First-principles data

AlFe₃Y₂ (P6₃/mmc) / r²SCAN + SOC / orbital moment μL of Fe for spins parallel to the c axis 0.056 μB / orbital moment μL of Y for spins parallel to the a axis -0.006 μB / orbital moment μL of Fe for spins parallel to the a axis 0.053 μB
OsTl₃F₈ (P6₃mc), recoil-free γ-ray resonance absorption by osmium-189 / DFT (r2SCAN) / nuclear quadrupole coupling constant of osmium 2.65 mm/s / Vzz(Os) 3.72 ×10²¹ V/m² / EFG asymmetry (Os) 0.01
Al₃Fe (P4₂/mnm), conduction electrons / HSE06 + SOC / largest ratio of power factor to scattering time at room temperature with a thermopower of at least 100 μV/K in magnitude 6.9 ×10¹⁰ W/(m K² s)
Al₂ZnMn (I4/mmm) / r²SCAN + SOC / orbital moment μL of Mn for spins parallel to the c axis 0.015 μB / orbital moment μL of Mn for spins parallel to the a axis 0.015 μB